Calculated properties

rev-vdW-DF2//r2SCAN+rVV10 predicts that the reaction InMe3 → InMe2* + Me* (InMe3 = trimethylindium) at a full inhibitor layer of butanethiol (bound by BuSH → C4H9S* + ½ H2; 5.9 per nm²), less one molecule per cell, on bare Mo(110) (1.54 nm² cell) (remark: not checked against measurements; the inhibitors move aside, over an unknown barrier; the top may be a constrained point on the way into the layer) has an ETS relative to the separated reactants of 0.39 eV.
harmonic transition-state theory on RPBE//rev-vdW-DF2 predicts that the reaction CO* → C* + O* on Ni/Si-terminated NiSi(111) precovered with 13.0 Si per nm² (1.16 nm² cell) (remark: the surface itself rearranges) has a log10 of the backward rate constant in site⁻¹ s⁻¹ at 300 °C and unit coverages of -3.7 and a log₁₀ of the surface reaction probability per collision from the gas phase at 300 °C of -14.0.
harmonic transition-state theory on RPBE//rev-vdW-DF2 gives the dissociation of adsorbed COH into adsorbed CO and H on the Al/Co-terminated CoAl(110) surface a log10 kf(200 °C) in s⁻¹ of 4.7, a log10 kf(300 °C) in s⁻¹ of 6.3, a log10 kf(400 °C) in s⁻¹ of 7.3 and a log10 of the backward rate constant in site⁻¹ s⁻¹ at 300 °C and unit coverages of -7.3.
RPBE-D3//r2SCAN+rVV10 predicts that SOCl2 adsorbed on Si0.5Ge0.5(100)-(2×1), with one H on each dimer atom (coverage 0.82 per nm², intact) (remark: not checked against measurements; one random arrangement of the alloy; at best metastable, as a reacted form is lower in r2SCAN+rVV10) has an E_ads (negative for stable adsorption) of -0.33 eV.
HSE06 + one-dimensional multiphonon theory gives the point defect Os_Al in alpha-Al2O3 (net spin 2 μB at charge +1 and 1 μB at charge 0) (remark: from an extrapolated curve; other routes probably dominate; such values missed their lab check badly, and real capture can be far faster) a direct nonradiative multiphonon hole capture cross section at T = 300 K, initial charge state 0 of 1.4e-24 cm², a direct nonradiative multiphonon hole capture cross section at T = 150 K, initial charge state 0 of 1e-24 cm², a direct nonradiative multiphonon hole capture cross section at T = 450 K, initial charge state 0 of 4.3e-24 cm², a nonradiative hole capture coefficient at 300 K, direct multiphonon emission, for a centre initially in charge state 0 of 1.1e-17 cm³/s and an apparent activation energy Eσ for hole capture at charge 0, from the cross-section near 300 K of 0.04 eV.
HSE06 ΔSCF on r2SCAN+rVV10 geometries predicts that a surface N atom (bonded to 2 Si, and to Hf of the adsorbate; 1.5 Å below the adsorbate-free surface's top heavy atom) beside the adsorbed product of the step N-HfCl2(NH2)* + NH3 → N-HfCl(NH2)2* + HCl (earlier: HfCl4 binds at N-H and loses Cl as HCl, then NH3 replaces the grafted group's Cl with NH2, releasing HCl) on β-Si3N4 (0001) with surface densities of 6.0 nm⁻² for NH2 and 6.0 nm⁻² for NH (coverage 0.67 per nm²) (remark: its lab check passed, but had no case like this; the product may have lower forms) has a N 1s BE (vs. E_vac of the adsorbate-free surface, one-point calibration to experiment) of 399.64 eV and a N 1s core-level shift with respect to the substrate line of -0.80 eV.
TASK on r2SCAN+rVV10 geometries predicts that a (001)-oriented SrNbO3/P4mm-PbTiO3/SrNbO3 heterostructure with SrO-terminated electrodes under short-circuit boundary conditions (17 cation planes thick, ending in TiO2, cubic perovskite SrNbO3 strained to fit the film, abrupt single-domain model) (remark: not checked against measurements; sensitive to the k-mesh; carriers spilled into the film in r2SCAN+rVV10, so barriers and fields reflect a pinned band edge, not the interface) has an out-of-plane electric field in the film (negative when opposite to the polarization) of -1.5 MV/cm.
ωB97M-V//ωB97X-D3(BJ) gives gaseous MoCpMe2 (name: (cyclopentadienyl)dimethylmolybdenum) (remark: a ground state's spin is unsure) a lowest-energy spin multiplicity of 4.
HSE06 ΔSCF on r2SCAN+rVV10 geometries predicts that an O atom (in ClMoO2; bonded to Mo; accepting an H bond from O) of the adsorbed product of the step O-H* + MoO2Cl2 → O-MoO2Cl* + HCl on hydroxylated anatase TiO2(001) at a terminal OH coverage of 4.7 nm⁻² (coverage 0.78 per nm²) (remark: its lab check passed, but had no case like this; the real surface's full reconstruction is left out; the product may have lower forms) has an O 1s BE (vs. E_vac of the adsorbate-free surface, one-point calibration to experiment) of 537.13 eV and an O 1s core-level shift with respect to the substrate line of 1.38 eV.
B3LYP-D4/C-PCM gives the second transition state in the aqueous cleavage of the Si-O bond of Si(OSiH3)2(OCH3)-OSiH3 (a cluster model of SiO2) by acid hydrolysis with H3O⁺ (3 further explicit waters, etchant at 1 mol/L, associative path; at this point: Si-O breaks) a distance between the central Si and the leaving O of 2.315 Å and a magnitude of the unstable-mode frequency of 111 cm⁻¹.
PBEsol ΔSCF on HSE06 geometries gives a Zn atom (bonded to 4 O at 1.95 to 2.06 Å; 3.2 Å from the defect's centre; 1.8 Å into the amorphous InGaZn4O7 from the interface) at an O vacancy with added 2 H (charge +4; 1.2 Å into the amorphous InGaZn4O7 from the interface) in a stack of amorphous HfO2 film on amorphous InGaZn4O7 (remark: atoms' shifts narrowly missed their lab check; one small model of the interface; includes a wider rearrangement of the stack; the passivant doesn't stay bonded at the defect) a Zn 2p BE shift vs. the same atom without the defect of 0.68 eV, an initial-state term of ΔEB(Zn 2p) relative to the same atom in the defect-free model of 0.65 eV and a ΔEB^final(Zn 2p), screening term only, vs. the same atom without the defect of 0.03 eV.
DD-PBE0 on HSE06 geometries predicts that the point defect V_N in wurtzite AlN in No. 186 (charge -2, spin 1/2, about Cs symmetry, nucleus: Al with 3 N at 2.02 to 2.04 Å, with the most spin) (remark: the isotropic part lacks core polarization) has a ²⁷Al Fermi contact coupling A_iso of -5.15 MHz and a ²⁷Al anisotropic hyperfine constant b (A∥ = a + 2b) of -14.9 MHz.
rev-vdW-DF2//r2SCAN+rVV10 gives the reaction Mo(MeCp)(CO)2(NO) → Mo(MeCp)(CO)2(NO)* (between the inhibitors; Mo(MeCp)(CO)2(NO) = dicarbonyl(methylcyclopentadienyl)(nitrosyl)molybdenum) at a full inhibitor layer of bis(dimethylamino)dimethylsilane (bound by SiMe2(NMe2)2 → SiC4H12N* + C2H6N*; 1.1 per nm²) on bare TiN(100) (1.78 nm² cell) (remark: not checked against measurements) an adsorbed-product state energy with respect to the isolated reactants of -1.54 eV.
r2SCAN+rVV10//rev-vdW-DF2 gives the reaction Ti(N(CH3)2)3Cp(g) + 3/2 [AlI3]2(g) + 11/2 H2(g) → Al3Ti(s) + 3 CH3NCH2(g) + 5/2 C2H4(g) + 9 HI(g) (remark: this method missed its lab check, putting depositions too far uphill) a ΔEel for the reaction of 14.80 eV, a thermodynamic driving force as ΔG of reaction at 200 °C, each gas at 1 bar of 9.27 eV, a thermodynamic driving force as ΔG of reaction at 300 °C, each gas at 1 bar of 8.22 eV and a thermodynamic driving force as ΔG of reaction at 400 °C, each gas at 1 bar of 7.19 eV.
PBEsol at r2SCAN's lattice predicts that the S_O–C_O center in baddeleyite-type HfO2 (charge +2, at a 3-fold site of O, C1 symmetry, atom: the defect's C, with 1 O, 1 S and 2 Hf as neighbours) (remark: the structure may be metastable in r2SCAN) has an Einstein frequency along the stiffest axis (all other atoms fixed) of 748 cm⁻¹.
r2SCAN-D4//ωB97X-D3(BJ) gives gaseous RuO2Br (name: bromodioxoruthenium) (remark: not checked against measurements) a VIE of 9.95 eV, an EA_vert of 2.75 eV, an adiabatic EA of 3.01 eV and a vertical detachment energy (VDE) of the anion of 3.10 eV.
r2SCAN predicts that an O atom (bonded to 2 Ga and 1 Zn; 3.39 Å from the defect) at interstitial H (charge -1; as a hydroxyl; nearest metals Ga at 2.6 Å, In at 2.7 Å, In at 2.7 Å, In at 2.9 Å and Zn at 3.0 Å) in low-density a-InGaZnO4 (ρ = 5.24 g/cm³) (remark: such values missed their lab check; a learned potential made the glass; metals trap two of the electrons, and in HSE06 such forms are almost never as stable as charge +1; includes a lasting rearrangement of the glass) has a C_Q(¹⁷O) of 5.25 MHz and an asymmetry ηQ of the quadrupole coupling tensor of 0.67.
ωB97X-D3(BJ) gives gaseous ReO3⁻ (singlet, anion of: rhenium trioxide) a harmonic vibrational frequency of mode 1 of 6 (ascending order) of 143 cm⁻¹, a harmonic vibrational frequency of mode 2 of 6 (ascending order) of 309 cm⁻¹, a harmonic vibrational frequency of mode 3 of 6 (ascending order) of 309 cm⁻¹, a harmonic vibrational frequency of mode 4 of 6 (ascending order) of 971 cm⁻¹, a harmonic vibrational frequency of mode 5 of 6 (ascending order) of 972 cm⁻¹ and a harmonic vibrational frequency of mode 6 of 6 (ascending order) of 1031 cm⁻¹.
optB86b-vdW on r2SCAN geometries predicts that Al on C's site in Ta2C in P-3m1 (remark: not checked against measurements) has a defect formation energy of dissolved Al, carbon chemical potential from diamond, Al from its bulk of 6.42 eV.
r2SCAN+rVV10 gives a C atom (bonded to H and 2 C; one of 2 alike) of intact adsorbed MgCp2 on clean Ru(0001) (coverage 0.99 per nm²) (remark: partly dissociated, with a bond stretched by over 18%) a bonded C–H distance of 1.08 Å, a d_min(C–C) of 1.40 Å, a longest C–C bond length of 1.42 Å and a perpendicular height above the outermost heavy atom of the adsorbate-free substrate of 3.3 Å.
transition-state theory on rev-vdW-DF2//r2SCAN+rVV10 (no better than guessing on published processes) predicts that the initial uptake of (2,4-dimethylpentadienyl)(ethylcyclopentadienyl)ruthenium after the inhibitor acetic acid (100 Pa; a layer with a one-molecule gap in each cell wherever it stays) on pristine TiN(100) against an amorphous SiO2 surface carrying 4.1 OH groups per nm² (precursor at 10 Pa) (remark: this method missed its lab check on sticking probabilities; first steps on ideal surfaces, not a film's selectivity; one patch of a glass that a learned potential made; the slab has a lower form; this approach missed its lab check on selectivity; uptake on SiO2 may be too low; uptake on TiN(100) is rough) has a log10 of the uptake rate ratio, TiN(100) versus SiO2, 150 °C of -19.6.
r2SCAN on HSE06 geometries predicts that the V_Si–C_Si center in quartz (SiO2) in No. 154 (charge -3, spin 1/2, about C1 symmetry, nucleus: O with 1 Si at 1.58 Å, 2.26 Å from the atom with the most spin) (remark: HSE06, which gave the structure, may spread the hole too far; in a test radical the isotropic part was over 25% off the all-electron value) has an isotropic hyperfine interaction with the oxygen-17 nucleus of -145 MHz and an anisotropic part b of the ¹⁷O hyperfine interaction (A∥ = a_iso + 2b) of -56.1 MHz.
ωB97X-D3(BJ) predicts that gaseous GaHBr (name: bromohydridogallium) has a harmonic vibrational frequency of mode 1 of 3 (ascending order) of 301 cm⁻¹, a harmonic vibrational frequency of mode 2 of 3 (ascending order) of 527 cm⁻¹ and a harmonic vibrational frequency of mode 3 of 3 (ascending order) of 1809 cm⁻¹.
HISS gives interstitial H in amorphous In-Zn oxide (In:Zn = 5:1) (174-atom sample no. 4, Fermi level at the conduction band minimum, against ½H2) (remark: a learned potential made the glass; not checked against measurements; the trap may ionise in a larger cell; includes a lasting rearrangement of the glass) a formation energy E_f at the most favorable site for OH with two neighboring trapped electrons at charge -1 of -0.38 eV.